Calculated properties

Crystal & System & Theory & Remark & Si 2p CLS vs. the average BE inside defect-free Si [eV] & Si 2p core-level shift in the initial-state approximation, relative to the average for atoms inside the silicon in the absence of the defect [eV] & Total minus initial-state Si 2p binding energy shift, both relative to the interior average of the defect-free Si [eV] \\
\hline
SiO$_2$/Si(111) stack (structure 2) & Si atom (bonded to 3 Si at 2.36 to 2.37 Å; 0.0 Å from the defect's centre; 0.6 Å into the Si from the interface) at a Si dangling bond (backed by three Si, a centre of the Pb family) (charge -1; 0.6 Å into the Si from the interface) in a stack & PBEsol ΔSCF on HSE06 geometries & atoms' shifts narrowly missed their lab check; one small model of the interface; the frozen core made Si's shifts 12% too large in test molecules & -1.32 & -1.31 & -0.01 \\